Computed values

Crystal & Case & Functional & Remark & Nearest nonbonded approach of adsorbate S to surface O [Å] \\
\hline
EtSH adsorbed on α-cristobalite SiO2(101) with 4.9 OCH3 per nm² & adsorbed as the whole molecule, 0.61 per square nanometre & r2SCAN+rVV10 & distant slab atoms move, so it may depend on the cell's size; at best metastable, as a reacted form is lower in r2SCAN+rVV10 & 3.11 \\